DFT results

Compound, Space group, Case, Theory, Remark, Result
Cd3Zn2SeTe4, Imm2, "(010) surface, 8.8 Å film", HSE06, -, computed band-gap energy 2.06 eV
(010)-oriented IrNi₅ surface, Cm, film thickness 7.6 Å, HSE06, -, density of states within about 0.2 eV of the Fermi energy 0.258 states/eV per atom; degree of spin polarisation around E_F -12.25 %; largest local magnetic moment (spin contribution) 1.225 Bohr magnetons
(112̄0)-oriented YRh₂PdGa₄ surface, R3̄m, film thickness 8.4 Å, HSE06, -, electron work function 4.37 eV
Ti₆PtNiSi₈, Pm, -, r2SCAN, -, density of states within about 0.4 eV of the Fermi energy 0.553 states/eV per atom
Zr₂Ti₂CrN₅, R3m, "V_Zr× defect (site 2 of 2), 40-atom supercell, elemental reference states", PBEsol, -, E_f 3.24 eV
BaPdSn₃, -, "(100)-oriented film, around 10 angstroms thick, outermost palladium swapped out for platinum", r2SCAN, doubtful, density of states within about 0.2 eV of the Fermi energy 0.427 states/eV per atom
AlSeO4F, P-1, "neutral Al vacancy (site 1 of 2), 28-atom cell", HISS, -, computed widest band gap in the vicinity of the Fermi level 3.184 eV; computed HOMO-LUMO gap 0.183 eV; total spin moment m_s of the cell 3 Bohr magnetons; largest local magnetic moment (spin contribution) 0.611 Bohr magnetons
Ba₂UMnS₄O₂, I4/mmm, -, r2SCAN, -, volume per atom 22.2 Å³ per atom
NiAu₂, I4/mmm, "Pt_Au defect, 1 out of 18", PBEsol, -, energy of substitution 0.03 eV
(101̄0)-oriented Au₃Cu₂Zn₃ surface, P6̄2m, film thickness 12.1 Å, PBEsol, -, specific surface energy 1.19 J m-2
(112̄0)-oriented MgNi₄P₂ surface, R3̄m, film thickness 7.5 Å, PET-OMat-S (machine-learned potential), -, specific surface energy 1.30 J m-2
WMn2Ga, P4/mmm, "(110) surface, 4.2 Å film", HSE06, -, density of states within about 0.2 eV of the Fermi energy 0.348 states/eV per atom; degree of spin polarisation around E_F -27.26 %; largest local magnetic moment (spin contribution) 3.559 Bohr magnetons